Computed values

Calculations on an adlayer of Cp on Al/Ir-terminated IrAl(110) (1.79 nm² cell) with rev-vdW-DF2 yield a work function (2.2 per nm²) of 4.00 eV, a mean Bader charge per adsorbate (2.2 per nm²) of -0.55 e, a work function (2.8 per nm²) of 3.85 eV, a mean Bader charge per adsorbate (2.8 per nm²) of -0.74 e, a work function (3.9 per nm²) of 3.87 eV and a mean Bader charge per adsorbate (3.9 per nm²) of -0.46 e.